First-principles data

At the RPBE on r2SCAN geometries level, iridium-site magnesium in IrSi (space group Pnma) (rich limits from the elemental reference phases or the onset of spontaneous vacancy formation, neglecting secondary compound phases) (remark: not checked against measurements) shows a solution energy (Ir-rich, Mg from bulk Mg) of 0.66 eV and a solution energy (Si-rich, Mg from bulk Mg) of -0.67 eV. At the RPBE on r2SCAN geometries level, ruthenium-site calcium in RuTi (space group Pm3̄m) (remark: not checked against measurements; may not be converged with the cell's size) shows a solution energy (against bulk Ca and bulk Ru) of 4.60 eV. According to r2SCAN, He trapped at a vacancy of C in TiC (space group Fm-3m) (He next to 6 Ti and 12 C, including the vacancy's formation, He taken from He gas, removed C referred to the pure element) (remark: not checked against measurements) has a solution energy (without zero-point energy) of 2.77 eV and a solution energy (with zero-point energy) of 2.82 eV. According to optB86b-vdW on r2SCAN geometries, Rh on N's site in Ta5N6 (space group P63/mcm) (remark: not checked against measurements) has a solution energy (against bulk Rh and N2) of 3.66 eV.